Simulation summary

* ordered CaIn$_{0.5}$Ga$_{0.5}$N in P4mm, tetragonal: r2SCAN meta-GGA elastic constant C$_{11}$ 139 GPa, elastic constant C$_{12}$ 40.5 GPa, elastic constant C$_{13}$ 43.8 GPa, elastic constant C$_{33}$ 200 GPa, elastic constant C$_{44}$ 58.6 GPa, elastic constant C$_{66}$ 41.1 GPa
* copper(I) chromite in C2/m, monoclinic: r2SCAN+U elastic constant C$_{44}$ 31.9 GPa, elastic constant C$_{55}$ 32.0 GPa, elastic constant C$_{66}$ 76.4 GPa, elastic constant C$_{15}$ 4.6 GPa, elastic constant C$_{25}$ -2.7 GPa, elastic constant C$_{35}$ 0.7 GPa
* rock-salt zinc monoxide in Fm$\bar{3}$m, cubic: r2SCAN meta-GGA elastic constant C$_{11}$ 262 GPa, elastic constant C$_{12}$ 159 GPa, elastic constant C$_{44}$ 95.4 GPa
* Tm5Ru2 in C2/c: r2SCAN meta-GGA elastic constant C$_{46}$ -1.4 GPa
* C10H10N4OS in P-1: r2SCAN+rVV10 elastic constant C$_{11}$ 35.0 GPa, elastic constant C$_{12}$ 25.2 GPa, elastic constant C$_{13}$ 10.1 GPa, elastic constant C$_{22}$ 29.4 GPa, elastic constant C$_{23}$ 10.4 GPa, elastic constant C$_{33}$ 22.8 GPa
* K3FeO3 in C2/m: r2SCAN+U elastic constant C$_{46}$ 5.9 GPa
* Cs2H2SiP4O14 in P-1: r2SCAN meta-GGA elastic constant C$_{44}$ 8.6 GPa, elastic constant C$_{55}$ 9.3 GPa, elastic constant C$_{66}$ 12.7 GPa, elastic constant C$_{14}$ -4.6 GPa, elastic constant C$_{15}$ 3.5 GPa, elastic constant C$_{16}$ -2.9 GPa
* CrGeWO6 in P42nm: r2SCAN+U elastic constant C$_{11}$ 343 GPa, elastic constant C$_{12}$ 215 GPa, elastic constant C$_{13}$ 178 GPa, elastic constant C$_{33}$ 472 GPa, elastic constant C$_{44}$ 144 GPa, elastic constant C$_{66}$ 243 GPa
* Au$_{3}$Pd$_{4}$Sc in I4/mmm, tetragonal: r2SCAN meta-GGA elastic constant C$_{11}$ 207 GPa, elastic constant C$_{12}$ 120 GPa, elastic constant C$_{13}$ 148 GPa, elastic constant C$_{33}$ 196 GPa, elastic constant C$_{44}$ 71.8 GPa, elastic constant C$_{66}$ 51.0 GPa
* In$_{5}$AgZr$_{6}$ in Cmmm, orthorhombic: r2SCAN meta-GGA elastic constant C$_{11}$ 145 GPa, elastic constant C$_{12}$ 77.2 GPa, elastic constant C$_{13}$ 84.4 GPa, elastic constant C$_{22}$ 143 GPa, elastic constant C$_{23}$ 85.9 GPa, elastic constant C$_{33}$ 139 GPa
* C$_{10}$H$_{15}$N$_{3}$O$_{8}$ in P1, triclinic: r2SCAN+rVV10 elastic constant C$_{24}$ -3.3 GPa, elastic constant C$_{25}$ -7.4 GPa, elastic constant C$_{26}$ 13.2 GPa, elastic constant C$_{34}$ 1.8 GPa, elastic constant C$_{35}$ -8.1 GPa, elastic constant C$_{36}$ -1.1 GPa
* C$_{12}$H$_{12}$CdN$_{12}$ in P$\bar{1}$, triclinic: r2SCAN+rVV10 elastic constant C$_{45}$ -1.2 GPa, elastic constant C$_{46}$ -0.2 GPa, elastic constant C$_{56}$ 3.1 GPa
* MnV(P2O7)2 in P1: r2SCAN+U elastic constant C$_{44}$ 60.6 GPa, elastic constant C$_{55}$ 51.8 GPa, elastic constant C$_{66}$ 31.3 GPa, elastic constant C$_{14}$ -4.1 GPa, elastic constant C$_{15}$ -2.3 GPa, elastic constant C$_{16}$ 21.0 GPa
* Ta$_{4}$C$_{2}$N in R$\bar{3}$m, rhombohedral: r2SCAN meta-GGA elastic constant C$_{11}$ 542 GPa, elastic constant C$_{12}$ 162 GPa, elastic constant C$_{13}$ 186 GPa, elastic constant C$_{33}$ 501 GPa, elastic constant C$_{44}$ 160 GPa, elastic constant C$_{14}$ 41.0 GPa
* PtCaGe$_{3}$ in I4mm, tetragonal: r2SCAN meta-GGA elastic constant C$_{11}$ 121 GPa, elastic constant C$_{12}$ 71.6 GPa, elastic constant C$_{13}$ 78.6 GPa, elastic constant C$_{33}$ 139 GPa, elastic constant C$_{44}$ 31.7 GPa, elastic constant C$_{66}$ 28.2 GPa
* CdI2-type titanium(II) chloride: r2SCAN+U+rVV10 elastic constant C$_{11}$ 57.0 GPa, elastic constant C$_{12}$ 14.9 GPa, elastic constant C$_{13}$ 10.3 GPa, elastic constant C$_{33}$ 25.5 GPa, elastic constant C$_{44}$ 7.1 GPa, elastic constant C$_{14}$ -3.4 GPa
* ordered Sr$_{0.5}$Ca$_{0.5}$Te$_{2}$ in P4/nbm, tetragonal: r2SCAN+rVV10 elastic constant C$_{11}$ 67.5 GPa, elastic constant C$_{12}$ 45.1 GPa, elastic constant C$_{13}$ 18.2 GPa, elastic constant C$_{33}$ 61.0 GPa, elastic constant C$_{44}$ 22.8 GPa, elastic constant C$_{66}$ 49.0 GPa
* Ni$_{8}$La$_{16}$O$_{33}$ in I$\bar{4}$, tetragonal: r2SCAN+U elastic constant C$_{16}$ 1.4 GPa
* Pr2Ga in Pnma: r2SCAN meta-GGA elastic constant C$_{11}$ 65.0 GPa, elastic constant C$_{12}$ 34.5 GPa, elastic constant C$_{13}$ 34.5 GPa, elastic constant C$_{22}$ 76.8 GPa, elastic constant C$_{23}$ 39.1 GPa, elastic constant C$_{33}$ 66.8 GPa
* Ag$_{3}$Mg$_{4}$ in R$\bar{3}$, rhombohedral: r2SCAN meta-GGA elastic constant C$_{15}$ 17.1 GPa
* BaAu4Ge2 in C2/m: r2SCAN meta-GGA elastic constant C$_{44}$ 6.9 GPa, elastic constant C$_{55}$ 46.2 GPa, elastic constant C$_{66}$ 42.1 GPa, elastic constant C$_{15}$ 1.3 GPa, elastic constant C$_{25}$ 3.7 GPa, elastic constant C$_{35}$ -3.5 GPa
* La-4310 in I4/mmm, tetragonal: r2SCAN+U elastic constant C$_{11}$ 326 GPa, elastic constant C$_{12}$ 97.6 GPa, elastic constant C$_{13}$ 112 GPa, elastic constant C$_{33}$ 307 GPa, elastic constant C$_{44}$ 85.6 GPa, elastic constant C$_{66}$ 81.2 GPa
* CrAgF$_{6}$ in P$\bar{1}$, triclinic: r2SCAN+U elastic constant C$_{11}$ 64.3 GPa, elastic constant C$_{12}$ 9.7 GPa, elastic constant C$_{13}$ 29.7 GPa, elastic constant C$_{22}$ 41.5 GPa, elastic constant C$_{23}$ 21.8 GPa, elastic constant C$_{33}$ 68.7 GPa
* Fe$_{2}$(NH$_{3}$)$_{10}$OCl$_{4}$·8NH$_{3}$ in P$\bar{1}$, triclinic: r2SCAN+U+rVV10 elastic constant C$_{45}$ 0.0 GPa, elastic constant C$_{46}$ 1.1 GPa, elastic constant C$_{56}$ -0.7 GPa
* GaSc$_{6}$P$_{2}$Se$_{3}$ in C2/m, monoclinic: r2SCAN meta-GGA elastic constant C$_{11}$ 185 GPa, elastic constant C$_{12}$ 34.7 GPa, elastic constant C$_{13}$ 38.2 GPa, elastic constant C$_{22}$ 153 GPa, elastic constant C$_{23}$ 74.3 GPa, elastic constant C$_{33}$ 153 GPa
* RuLa$_{2}$N$_{3}$ in Immm, orthorhombic: r2SCAN meta-GGA elastic constant C$_{11}$ 200 GPa, elastic constant C$_{12}$ 91.8 GPa, elastic constant C$_{13}$ 98.5 GPa, elastic constant C$_{22}$ 388 GPa, elastic constant C$_{23}$ 99.7 GPa, elastic constant C$_{33}$ 313 GPa
* TaCuBa$_{2}$O$_{6}$ in Fm$\bar{3}$m, cubic: r2SCAN meta-GGA elastic constant C$_{11}$ 242 GPa, elastic constant C$_{12}$ 107 GPa, elastic constant C$_{44}$ 104 GPa
* Ga$_{3}$RhSc$_{2}$YGe$_{2}$ in Amm2, orthorhombic: r2SCAN meta-GGA elastic constant C$_{44}$ 56.1 GPa, elastic constant C$_{55}$ 90.0 GPa, elastic constant C$_{66}$ 87.7 GPa
* AlSc$_{6}$Te$_{2}$ in P$\bar{6}$2m, hexagonal: r2SCAN meta-GGA elastic constant C$_{11}$ 129 GPa, elastic constant C$_{12}$ 56.9 GPa, elastic constant C$_{13}$ 45.5 GPa, elastic constant C$_{33}$ 98.8 GPa, elastic constant C$_{44}$ 53.4 GPa
* Al$_{4}$AgPtY$_{2}$ in Amm2, orthorhombic: r2SCAN meta-GGA elastic constant C$_{44}$ 57.1 GPa, elastic constant C$_{55}$ 65.6 GPa, elastic constant C$_{66}$ 97.1 GPa
* Zr2Ag4Zn3 in Fmmm: r2SCAN meta-GGA (remark: elastically unstable) elastic constant C$_{44}$ 63.0 GPa, elastic constant C$_{55}$ -1.2 GPa, elastic constant C$_{66}$ 59.1 GPa
* Al$_{3}$Cu$_{2}$Ca$_{4}$ in C2/m, monoclinic: r2SCAN meta-GGA elastic constant C$_{46}$ -9.7 GPa